First-principles data

r2SCAN+rVV10 run on SrCa3Ni4 [P3m1, #156] finished: formation enthalpy = -0.06 eV atom⁻¹
PBE+U run on LiCr11O17 [R3m, #160] finished: formation enthalpy = -2.16 eV atom⁻¹
GGA-PBEsol run on In5GaAlP7 [R3m] finished: formation enthalpy = -0.26 eV atom⁻¹
r²SCAN run on Er3PbB [Pm-3m, #221] finished: formation enthalpy = -0.75 eV atom⁻¹